Calculated properties

Within PBEsol, CoNiGeSi (P2₁, monoclinic) is found to have a d_min(Ge–first shell) of 2.363 Å and a maximum first-shell Ge–neighbour separation r_max of 2.837 Å.